First-principles data

Zn₂BeSSe₂ (1 0 0) (Imm2, orthorhombic), film thickness 3.8 Å
functional: HSE06 hybrid DFT
mean distance to the nearest neighbour: 2.199 Å
distance between the film's outermost nuclei: 3.360 Å
shortest distance between two atoms: 1.982 Å

Bi4SeTe5 (C2/m), (010) surface, 8.7 Å film
functional: GGA-PBEsol
electron affinity: 4.74 eV

HfCu₂Se₂Te (1 1 0) (C2/m, monoclinic), film thickness 3.8 Å
functional: HSE06 hybrid DFT
calculated band gap: 1.98 eV

zinc hexafluorotitanate (R3̄, rhombohedral), gallium-on-zinc substitution, 1/4 substitution
functional: DFT-LDA
net spin moment of the cell: 1 μB
largest spin moment on one atom: 0.268 μB

InMgCa (1 0 0) (P4/nmm, tetragonal), film thickness 13.3 Å
functional: r2SCAN+SOC
remark: doubtful
density of states within about 0.2 eV of the Fermi level: 0.487 states/eV per atom

B2 InPd, zinc-on-palladium substitution, 1/16 substitution
functional: r2SCAN meta-GGA
density of states within about 0.4 eV of the Fermi level: 0.313 states/eV per atom

Cd₇Se₅Te₂ (I4̄m2, tetragonal), neutral tellurium monovacancy, cell size N_atoms = 28
functional: HSE06 hybrid DFT
calculated widest gap near the Fermi level: 1.198 eV
calculated gap between filled and empty levels: 1.198 eV

IrGa2O6 (Pnnm), (100) surface, 9.0 Å film
functional: GGA-PBEsol
calculated band gap: 0.00 eV

CsRb3Sc4S8 (R3m)
functional: HSE06 hybrid DFT
energy of mixing from CsScS2 and RbScS2 in the R3m structure: 3.695 meV/atom

NbMoN (P4/nmm)
functional: GGA-PBEsol
elastic constant C33: 552.1 GPa
elastic constant C44: 136.2 GPa
Poisson's ratio (Hill average): 0.265
longitudinal speed of sound in a polycrystal: 7.679 km/s
transverse speed of sound in a polycrystal: 4.345 km/s
elastic Debye temperature: 625.4 K

Mo₅WNb₆ (0 0 1) (Immm, orthorhombic), film thickness 13.6 Å
functional: DFT-LDA
density of states within about 0.2 eV of the Fermi level: 0.871 states/eV per atom

Mg3PtPd2 (P4/mmm), Li substituting for Pd, 12.5% Li
functional: r2SCAN meta-GGA
density of states within about 0.4 eV of the Fermi level: 0.299 states/eV per atom

Cr3Si-type PtNb₃, copper-on-niobium substitution, 1/24 substitution
functional: HSE06 hybrid DFT
substitution energy: 0.63 eV

inverse perovskite Sr₃GeO (0 0 1) (Pnma, orthorhombic), film thickness 10.6 Å
functional: PBEsol+D3
remark: doubtful: it includes the strain energy of another functional's geometry
surface energy: 0.98 J/m2

Ga₃Co₂Mn (1 1 0) (P4/mmm, tetragonal), film thickness 3.9 Å
functional: r2SCAN meta-GGA
magnetic moment: 1.17 μB/atom

A15 IrNb₃, sodium-on-niobium substitution, 1/24 substitution
functional: v2-sregTM
density of states within about 0.4 eV of the Fermi level: 0.714 states/eV per atom